VAu3 (P6_3/mmc, No. 194)
functional: PBEsol
remark: not the ground state
transverse speed of sound in a polycrystal: 1.543 km/s
elastic Debye temperature: 204.4 K

Mg6S3Se2Te (R3m, No. 160)
functional: MACE-MPA-0 (machine-learned potential)
shear modulus (Hill average): 16.61 GPa
Young's modulus (Hill average): 44.73 GPa
elastic constant C11: 72.26 GPa
elastic constant C12: 38.19 GPa
elastic constant C13: 33.43 GPa
elastic constant C33: 82.99 GPa

C14H4Br10 (P-1, No. 2), at 2 GPa
functional: rVV10
mean electron effective mass: 0.60 m_e

SrPbV2O8 (P-3)
functional: PBEsol
remark: doubtful
mean electron effective mass: 5.57 m_e

MgSr (Pm-3m, No. 221)
functional: PBEsol
density of states within about 0.2 eV of the Fermi level: 0.876 states/eV per atom
mean Fermi velocity: 4.659 10⁵ m/s
shear modulus (Hill average): 13.32 GPa
Young's modulus (Hill average): 33.02 GPa
elastic constant C11: 30.15 GPa
elastic constant C12: 16.66 GPa

PbGe4Se3Te2 (I4mm, No. 107)
functional: r2SCAN
calculated smallest direct gap: 0.296 eV

MnNb2S4Se2 (P3m1, No. 156), spins alternating (10-10) planes
functional: rVV10
density: 4.699 g/cm³
mean distance to the nearest neighbour: 2.492 Å

CdZn5SSe5 (P3m1, No. 156)
functional: HSE06
calculated smallest direct gap: 2.310 eV

ordered W0.75Mo0.25O3 (Pmmm, No. 47), -0.8% biaxial strain in the (010) plane
functional: PBEsol
remark: doubtful
hole mass (harmonic mean over directions): 1.680 m_e

Sr2Au3AlGe4 (P-4m2), -0.8% uniaxial strain along [001]
functional: WC
density of states within about 0.2 eV of the Fermi level: 0.303 states/eV per atom

Y2SiMoO8 (I-4, No. 82)
functional: HSE06
calculated smallest direct gap: 3.991 eV

C8H7AsO2 (P2_1, No. 4)
functional: r2SCAN
calculated band gap: 2.7 eV

Cs5CoSO2 (P4/mmm, No. 123)
functional: LDA+U
largest spin moment on one atom: 1.844 μB

Mn2Fe3GaS8 (R-3m)
functional: PBEsol
remark: without LO-TO splitting
highest zone-center phonon frequency: 361 cm-1

face-centered cubic Ru
functional: GFN1-xTB (tight binding)
longitudinal speed of sound in a polycrystal: 5.920 km/s
transverse speed of sound in a polycrystal: 3.570 km/s
elastic Debye temperature: 487.1 K
experiment: Ru (A3, P63/mmc): Debye temperature 580 K; Ru (hcp, P63/mmc): longitudinal speed of sound 6530 m/s (293 K), transverse speed of sound 3740 m/s

Y2Cu2In (P4/mbm, No. 127)
functional: r2SCAN
lattice constant a: 7.466 Å
lattice constant c: 3.787 Å
density: 6.604 g/cm³
mean distance to the nearest neighbour: 2.762 Å
shortest distance from Y to its first shell of neighbours: 2.897 Å
longest distance from Y to its first shell of neighbours: 2.917 Å